Calculated properties

| formula | method | remark | charge on the chromium centre in the product by Hirshfeld partitioning [e] | charge on the silicon centre in the product by Hirshfeld partitioning [e] |
|---|---|---|---|---|
| gas-phase reaction between CrO2Cl2 and SiF2 yielding the insertion product CrO2(SiClF2)Cl | ωB97X-D3(BJ) | a species has a lower, rearranged form | 0.60 | 0.41 |